Compound	Space group	Case	Method	Result
Al₂Co₃Zn	P4/mmm	-	SCAN	electronic DOS in a window of about ±0.2 eV centered on the Fermi energy 0.296 states/eV per atom
VTiGe	P-62m	-	TM	electronic DOS in a window of about ±0.2 eV centered on the Fermi energy 0.793 states/eV per atom
GaBAsSb	Pmm2	at 1.5 GPa	DFT (PBEsol)	electronic DOS in a window of about ±0.2 eV centered on the Fermi energy 0.063 states/eV per atom
TaRuSi	Cmcm	-	HSEsol+SOC	electronic DOS in a window of about ±0.2 eV centered on the Fermi energy 0.438 states/eV per atom
ZrRhNiCu	Pmmm	-	rSCAN	electronic DOS in a window of about ±0.2 eV centered on the Fermi energy 0.303 states/eV per atom; average electron speed at the Fermi level 3.033 10⁵ m/s
AlGeSb	R-3m	on the lattice of GaGeSb	r2SCAN meta-GGA	electronic DOS in a window of about ±0.2 eV centered on the Fermi energy 0.060 states/eV per atom
CuAu₂Mg₃	Cmmm	-	mBEEF	electronic DOS in a window of about ±0.2 eV centered on the Fermi energy 0.260 states/eV per atom
Ni₂Mg₂Ca	I4/mmm	-	DFT-LDA	electronic DOS in a window of about ±0.2 eV centered on the Fermi energy 0.451 states/eV per atom
W4MoAl	P4/mmm	-	HISS	electronic DOS in a window of about ±0.2 eV centered on the Fermi energy 0.505 states/eV per atom
Al₃GaAu₄	P4/mmm	lattice parameters set to Rh₄GaAl₃ values	DFT (PBEsol)	electronic DOS in a window of about ±0.2 eV centered on the Fermi energy 0.294 states/eV per atom
Ag₃Au₂Mg₃	P6̄2m	-	OFR2	electronic DOS in a window of about ±0.2 eV centered on the Fermi energy 0.299 states/eV per atom
NiMoTi₂	Fm3̄m	lattice parameters set to Ti₂MoAl values	v2-sregTM	electronic DOS in a window of about ±0.2 eV centered on the Fermi energy 0.584 states/eV per atom; average electron speed at the Fermi level 3.041 10⁵ m/s; largest atomic spin magnetic moment 0.001 μ_B
beta-MoGe₂	I4/mmm	under +4.5% shear between [001] and [100]	r2SCAN+D3(BJ)-ATM	electronic DOS in a window of about ±0.2 eV centered on the Fermi energy 0.164 states/eV per atom; average electron speed at the Fermi level 4.353 10⁵ m/s; E_strained − E_unstrained 15.67 meV/atom; τ_shear 7.451 GPa
Pd₆MgCa	P4/mmm	-	r2SCAN meta-GGA	electronic DOS in a window of about ±0.2 eV centered on the Fermi energy 0.822 states/eV per atom
Ti₃B₄	Immm	-	r2SCAN+rVV10+SOC	electronic DOS in a window of about ±0.2 eV centered on the Fermi energy 0.308 states/eV per atom
Sn₂Co	Fm3̄m	-1% isotropic strain within the (001) plane	DFT (PBEsol)	electronic DOS in a window of about ±0.2 eV centered on the Fermi energy 0.560 states/eV per atom; average electron speed at the Fermi level 5.741 10⁵ m/s; E_strained − E_unstrained 2.412 meV/atom; half-trace of the in-plane stress tensor (compression negative) -2.003 GPa